Computed values

the gas-phase abstraction Cu(P(CH3)3)Cp + OH → Cu(P(CH2)(CH3)2)Cp + H2O was studied in PW6B95-D3(BJ)//ωB97X-D3(BJ) (remark: the same calculation in ωB97M-V missed its lab check on activation energies), where its activation enthalpy at 298 K (from separated reactants, doublet path) equals -63.5 kJ/mol.
the gas-phase protolysis Ti(CH3)2Cp2 + HCOOH → Ti(HCOO)(CH3)2Cp + CpH was studied in PW6B95-D3(BJ)//ωB97X-D3(BJ) (remark: the same calculation in ωB97M-V missed its lab check on activation energies; part of the path wasn't followed, so the barrier may be higher), where its activation enthalpy at 298 K (from separated reactants, singlet path) equals 103.2 kJ/mol.
Within ωB97M-V//ωB97X-D3(BJ), the reaction of ZrCl4 with HBr to form ZrBrCl3 and HCl in the gas phase (remark: this method missed its lab check on activation energies) is found to have an activation enthalpy at 298 K (from separated reactants, singlet path) of 25.7 kJ/mol.
Within PW6B95-D3(BJ)//ωB97X-D3(BJ), the gas-phase silylation Ti(CH3)2Cp2 + SiH4 → Ti(SiH3)(CH3)Cp2 + CH4 (remark: not checked against measurements) is found to have an activation enthalpy at 298 K (from separated reactants, singlet path) of 97.3 kJ/mol.
Within PBE0-D3(BJ)//ωB97X-D3(BJ), the gas-phase protolysis CrO2Cl2 + (CH3)3CNH2 → CrO2((CH3)3CNH)Cl + HCl (remark: the same calculation in ωB97M-V missed its lab check on activation energies) is found to have an activation enthalpy at 298 K (from separated reactants, singlet path) of 27.5 kJ/mol.
Within PW6B95-D3(BJ)//ωB97X-D3(BJ), the gas-phase abstraction Pt(CH3)2(CO)2 + O → Pt(CH2)(CH3)(CO)2 + OH (remark: the same calculation in ωB97M-V missed its lab check on activation energies) is found to have an activation enthalpy at 298 K (from separated reactants, triplet path) of -3.6 kJ/mol.
Within PBE0-D3(BJ)//ωB97X-D3(BJ), the gas-phase protolysis TaH2Cp2I + HI → TaHCp2I2 + H2 (remark: the same calculation in ωB97M-V missed its lab check on activation energies) is found to have an activation enthalpy at 298 K (from separated reactants, singlet path) of 25.7 kJ/mol.
Within ωB97M-V//ωB97X-D3(BJ), the gas-phase protolysis Rh(EtCp)(CO)2 + PH3 → Rh(PH2)(CO)2 + EtCpH (EtCpH: 1-ethylcyclopentadiene) (remark: this method missed its lab check on activation energies; the saddle lies below the separated products) is found to have an activation enthalpy at 298 K (from separated reactants, singlet path) of 98.9 kJ/mol.
the gas-phase ligand exchange Si(CH3)3(N(CH3)2) + GeH4 → SiH(CH3)3 + GeH3N(CH3)2 was studied in r2SCAN-D4//ωB97X-D3(BJ) (remark: not checked against measurements), where its activation enthalpy at 298 K (from separated reactants, singlet path) equals 158.3 kJ/mol.
the gas-phase abstraction Al(CH3CH(CH3)O)(CH3)2 + NH2 → Al(CH3CH(CH3)O)(CH2)(CH3) + NH3 was studied in ωB97M-V//ωB97X-D3(BJ) (remark: this method missed its lab check on activation energies), where its activation enthalpy at 298 K (from separated reactants, doublet path) equals -24.3 kJ/mol.
the reaction of SnClI with HI to form SnI2 and HCl in the gas phase was studied in ωB97M-V//ωB97X-D3(BJ) (remark: this method missed its lab check on activation energies), where its activation enthalpy at 298 K (from separated reactants, singlet path) equals -5.3 kJ/mol.
Within PW6B95-D3(BJ)//ωB97X-D3(BJ), the gas-phase protolysis Ta(CH3O)5 + HCl → Ta(CH3O)4Cl + CH3OH (remark: the same calculation in ωB97M-V missed its lab check on activation energies) is found to have an activation enthalpy at 298 K (from separated reactants, singlet path) of -24.7 kJ/mol.
the gas-phase oxidative addition Rh(CH2CHCH2)(CO)2 + H2S → RhH(CH2CHCH2)(SH)(CO)2 was studied in PBE0-D3(BJ)//ωB97X-D3(BJ) (remark: the same calculation in ωB97M-V missed its lab check on activation energies), where its activation enthalpy at 298 K (from separated reactants, singlet path) equals 56.1 kJ/mol.
Within r2SCAN-D4//ωB97X-D3(BJ), gas-phase ligand exchange between Si(CH3)4 and GeH4 to form SiH(CH3)3 and GeH3CH3 (remark: not checked against measurements) is found to have an activation enthalpy at 298 K (from separated reactants, singlet path) of 328.5 kJ/mol.
Within r2SCAN-D4//ωB97X-D3(BJ), the gas-phase ligand exchange GeH4 + AlI3 → GeH3I + AlHI2 (remark: not checked against measurements) is found to have an activation enthalpy at 298 K (from separated reactants, singlet path) of 78.5 kJ/mol.
Within PBE0-D3(BJ)//ωB97X-D3(BJ), the reaction of Rh(CH3O)2F4 with CH3OH to form Rh(CH3O)3F3 and HF in the gas phase (remark: the same calculation in ωB97M-V missed its lab check on activation energies) is found to have an activation enthalpy at 298 K (from separated reactants, quartet path) of 37.9 kJ/mol.
the gas-phase oxidative addition Mo(EtCp)2 + Si2H6 → Mo(EtCp)2(SiH3)2 was studied in PW6B95-D3(BJ)//ωB97X-D3(BJ) (remark: the same calculation in ωB97M-V missed its lab check on activation energies), where its activation enthalpy at 298 K (from separated reactants, triplet path) equals 20.9 kJ/mol.
Within PW6B95-D3(BJ)//ωB97X-D3(BJ), the reaction of Ta(CH3)3Cl2 with PH3 to form Ta(CH3)3(PH2)Cl and HCl in the gas phase (remark: the same calculation in ωB97M-V missed its lab check on activation energies; the saddle lies below the separated products) is found to have an activation enthalpy at 298 K (from separated reactants, singlet path) of 134.7 kJ/mol.
the gas-phase protolysis MnCp2 + CH3CH2OH → Mn(CH3CH2O)Cp + CpH was studied in r2SCAN-D4//ωB97X-D3(BJ) (remark: the same calculation in ωB97M-V missed its lab check on activation energies; the saddle lies below the separated products; a ground state's spin is unsure), where its activation enthalpy at 298 K (from separated reactants, sextet path) equals 3.2 kJ/mol.
Within PBE0-D3(BJ)//ωB97X-D3(BJ), the gas-phase ligand exchange Ir(hfac)(CO)2 + SiH2Cl2 → IrCl(CO)2 + SiH2ClOC(CF3)(CHC(CF3)(O)) (hfac: hexafluoroacetylacetonate) (remark: not checked against measurements; the saddle lies below the separated products) is found to have an activation enthalpy at 298 K (from separated reactants, singlet path) of 95.0 kJ/mol.
the gas-phase protolysis Rh(Me-amd)(CO)2 + N2H4 → Rh(NH2NH)(CO)2 + HMe-amd (HMe-amd: N,N'-dimethylacetamidine, Me-amd: N,N'-dimethylacetamidinate) was studied in PW6B95-D3(BJ)//ωB97X-D3(BJ) (remark: the same calculation in ωB97M-V missed its lab check on activation energies; the saddle lies below the separated products), where its activation enthalpy at 298 K (from separated reactants, singlet path) equals -14.1 kJ/mol.
Within CCSD(T)//ωB97X-D3(BJ), the gas-phase abstraction SiCl4 + GeH3 → SiCl3 + GeH3Cl (remark: the same calculation in ωB97M-V missed its lab check on activation energies; its basis overbinds saddles with such heavy atoms, so the barrier is probably too low) is found to have an activation enthalpy at 298 K (from separated reactants, doublet path) of 90.4 kJ/mol.
the gas-phase addition OsO4 + HF → OsO3(OH)F was studied in r2SCAN-D4//ωB97X-D3(BJ) (remark: not checked against measurements), where its activation enthalpy at 298 K (from separated reactants, singlet path) equals 66.6 kJ/mol.
Within ωB97M-V//ωB97X-D3(BJ), the gas-phase ligand exchange SiHBr3 + AlH3 → SiH2Br2 + AlH2Br (remark: not checked against measurements) is found to have an activation enthalpy at 298 K (from separated reactants, singlet path) of 7.0 kJ/mol.
the isolated-molecule (gas-phase) reaction Ti(CH3CH(CH3)O)4 + HCOOH → Ti(CH3CH(CH3)O)3(HCOO) + CH3CH(CH3)OH was studied in ωB97M-V//ωB97X-D3(BJ) (remark: this method missed its lab check on activation energies; the saddle lies below the separated products), where its activation enthalpy at 298 K (from separated reactants, singlet path) equals -69.2 kJ/mol.
gas-phase ligand exchange between Mo(CH3)3Cl2 and Al(CH3)3 to form Mo(CH3)4Cl and Al(CH3)2Cl was studied in PW6B95-D3(BJ)//ωB97X-D3(BJ) (remark: not checked against measurements; a lower saddle may exist), where its activation enthalpy at 298 K (from separated reactants, doublet path) equals -19.4 kJ/mol.
Within CCSD(T)//ωB97X-D3(BJ), the gas-phase protolysis Al(CH3CH(CH3)O)(CH3)2 + PH3 → Al(CH3CH(CH3)O)(CH3)(PH2) + CH4 (remark: the same calculation in ωB97M-V missed its lab check on activation energies) is found to have an activation enthalpy at 298 K (from separated reactants, singlet path) of 108.4 kJ/mol.
the gas-phase addition Mo((CH3)3CN)2Cl2 + Si2H6 → Mo(SiH3NC(CH3)3)((CH3)3CN)(SiH3)Cl2 was studied in r2SCAN-D4//ωB97X-D3(BJ) (remark: not checked against measurements), where its activation enthalpy at 298 K (from separated reactants, singlet path) equals 101.4 kJ/mol.
Within PW6B95-D3(BJ)//ωB97X-D3(BJ), gas-phase ligand exchange between RuOF4 and AlH(CH3)2 to form RuH(O)F3 and Al(CH3)2F (remark: not checked against measurements; a far lower saddle may exist) is found to have an activation enthalpy at 298 K (from separated reactants, singlet path) of -42.3 kJ/mol.
the gas-phase abstraction pathway from Nb(CH3)3Cl2 + OH to Nb(CH2)(CH3)2Cl2 + H2O was studied in PBE0-D3(BJ)//ωB97X-D3(BJ) (remark: the same calculation in ωB97M-V missed its lab check on activation energies), where its activation enthalpy at 298 K (from separated reactants, doublet path) equals -18.5 kJ/mol.
the reaction of Ni(tmeda)Cl2 with Cl in the gas phase to form Ni(CH3N(CH2)CH2CH2N(CH3)CH3)Cl2 + HCl (tmeda: tetramethylethylenediamine) was studied in r2SCAN-D4//ωB97X-D3(BJ) (remark: the same calculation in ωB97M-V missed its lab check on activation energies; spin-contaminated; part of the path wasn't followed, so the barrier may be higher; a lower saddle may exist), where its activation enthalpy at 298 K (from separated reactants, doublet path) equals 12.4 kJ/mol.
the gas-phase protolysis Ir(MeCp)(cod) + N2H4 → Ir(NH2NH)(cod) + MeCpH (MeCpH: 1-methylcyclopentadiene, cod: 1,5-cyclooctadiene) was studied in PBE0-D3(BJ)//ωB97X-D3(BJ) (remark: the same calculation in ωB97M-V missed its lab check on activation energies; the saddle lies below the separated products), where its activation enthalpy at 298 K (from separated reactants, singlet path) equals 112.4 kJ/mol.